Computed values

Ir3Si2 [P-3m1], neutral Si vacancy defect (Vac_Si), under silicon-rich conditions | r2SCAN meta-GGA | unrelaxed formation energy 3.94 eV | change of net moment 0.0 μB
NbTiC [P3m1], (10-11) face, top layer Nb, then C | r2SCAN meta-GGA | work function 3.90 eV
In2Se2S [I4_1md], interstitial H (H_i) | DD-RSH-CAM (remark: further charges may be stable) | transition level above valence band (+1/-1) 2.42 eV | transition level below conduction band (+1/-1) 0.67 eV
In2O3, Ar migration by the interstitial mechanism, bixbyite, charge 0 | r2SCAN meta-GGA (remark: this method missed its lab check) | migration barrier (in all three dimensions) 2.41 eV
K3OCl [Pnma], (010) surface, ending in K over O, from the bulk band edges | HSE06 hybrid DFT | ionization potential 3.03 eV
Ta2MgSr3O9 [P-3m1], (01-12) face, top layer a half layer of O, then SrTaO | r2SCAN meta-GGA | surface energy 1.12 J/m²
anatase TiO2 [I4_1/amd], Nb–Y complex (Nb_Ti–Y_Ti) | HSE06 hybrid DFT | transition level above valence band (+1/0) 0.89 eV | transition level below conduction band (+1/0) 2.76 eV
Pb0.745Sn0.255S [Fm-3m], random-alloy phase | r²SCAN+rVV10 | volume 25.9 Å³ per atom
GaLaSr2O5 [Fmmm], Mg-for-La substitution (Mg_La), under the most favorable growth conditions for the defect | r²SCAN with HSE06 band edges | formation energy with Fermi level at valence band top (charge +1) 1.11 eV | formation energy with Fermi level at valence band top (charge 0) 1.66 eV | formation energy with Fermi level at valence band top (charge -1) 2.78 eV
Ca3Ge0.476Sn0.524O [Pm-3m], random-alloy phase | r2SCAN meta-GGA | volume 21.6 Å³ per atom
LaTi0.625Ga0.375O3 [Pnma], random alloy | HSE06 hybrid DFT | theoretical band gap 2.08 eV
β-Ga2O3 [C2/m], Zn–Zr complex (Zn_Ga–Zr_Ga) | r2SCAN meta-GGA | binding energy (positive if they attract) (Zn_Ga(0) + Zr_Ga(+1) → Zn_Ga–Zr_Ga(+1)) 0.16 eV | binding energy (positive if they attract) (Zn_Ga(-1) + Zr_Ga(+1) → Zn_Ga–Zr_Ga(0)) 0.55 eV
Cu2InGaTe4 [I-42m], (101) surface, ending in Te over Cu | r²SCAN+rVV10 | work function 5.45 eV
Cu2LaSi2 [I4/mmm], (101) face, top layer a half layer of La, then Cu | r2SCAN meta-GGA | work function 2.51 eV
rutile SnO2 [P42/mnm], Zn on Sn's site next to Zn on Sn's site | r2SCAN meta-GGA (remark: Zn_Sn–Zn_Sn(-4) may not be converged) | binding energy (positive if they attract) (Zn_Sn(-2) + Zn_Sn(-2) → Zn_Sn–Zn_Sn(-4)) -1.51 eV
alpha-Al2O3 [R-3c], La on Al's site next to interstitial O | r2SCAN meta-GGA | binding energy (positive if they attract) (La_Al(+1) + O_i(+1) → La_Al–O_i(+2)) 0.49 eV | binding energy (positive if they attract) (La_Al(0) + O_i(+1) → La_Al–O_i(+1)) 0.93 eV | binding energy (positive if they attract) (La_Al(0) + O_i(0) → La_Al–O_i(0)) 0.71 eV | binding energy (positive if they attract) (La_Al(0) + O_i(-2) → La_Al–O_i(-2)) 0.71 eV
ScCo3C [Pm-3m], dilute Mn solute | r2SCAN meta-GGA (remark: it replaces Sc) | heat of solution at saturation 0.73 eV | change of volume -4.2 Å³ per solute atom | solute moment 3.9 μB
1T-HfS2 [P-3m1], Dy on Hf's site, in the growth that favours it most | r²SCAN+rVV10 with HSE06 band edges | formation energy with Fermi level in mid gap 0.91 eV
spinel Cr2CuSe4, (111) face, top layer Cu, then 3 Se | r2SCAN meta-GGA | work function 5.76 eV
TaFe0.5Ru0.5P [Pnma], random alloy | r2SCAN meta-GGA | formation energy -0.77 eV per atom
Ru3Cu2O8 [C2/m] | r2SCAN meta-GGA | formation energy -0.95 eV per atom
TiCuAgTe3 [C2/m], (20-1) face, top layer Te, then Te and TiTe, from the bulk band edges | r²SCAN+rVV10 | electron affinity 4.76 eV
ZnPt2RhSc4 [R-3m], (10-11) face, top layer a half layer of Zn, then Sc | r2SCAN meta-GGA | work function 3.40 eV
Ag2CdSiSe3S [Cm], S vacancy, in the growth that favours it most | r²SCAN+rVV10 with HSE06 band edges | formation energy with Fermi level at valence band top (charge +2) 1.27 eV | formation energy with Fermi level at valence band top (charge +1) 1.89 eV | formation energy with Fermi level at valence band top (charge 0) 1.32 eV | formation energy with Fermi level at valence band top (charge -1) 2.58 eV | formation energy with Fermi level at valence band top (charge -2) 4.16 eV
orthorhombic BaF2 [Pnma], (001) face, top layer F, then Ba | r2SCAN meta-GGA | tensile surface stress averaged over directions -0.6 N/m
clinopyroxene MgGeO3 [C2/c], Al-for-Ge substitution (Al_Ge) | r²SCAN with HSE06 band edges | unpaired electrons (charge 0) 1 | unpaired electrons (charge -1) 0.00
CuCaSi4O10 [P4/ncc], neutral O vacancy defect (Vac_O), 16g site at (0.01, 0.15, 0.08), under O-rich conditions | r2SCAN meta-GGA | formation energy 5.24 eV
C6H4Ag2N8 [Pna2_1], P-for-N substitution (P_N), lattice site 4a (0.15 0.28 0.47), host decomposition products as atomic reservoirs | r²SCAN+rVV10 with HSE06 band edges | formation energy with Fermi level in mid gap 1.16 eV
clinopyroxene MgCaGe2O6, (110) face, top layer O, then Mg | r2SCAN meta-GGA | filled surface states above valence top 0.31 eV | tensile surface stress averaged over directions 0.8 N/m
InAl3As4 [P-43m], interstitial H, in the growth that favours it most | r²SCAN with HSE06 band edges | formation energy with Fermi level in mid gap 1.97 eV
Ga4PdNi3Y2 [P-4m2], (100) face, top layer YNi2Ga2, then YNiPdGa2 | r2SCAN meta-GGA | work function 4.03 eV
SnTa2O6 [C2/c], (110) surface, ending in half a plane of O over Ta, 2 O, Sn, O, O and O, from the bulk band edges | HSE06 hybrid DFT | ionization potential 6.06 eV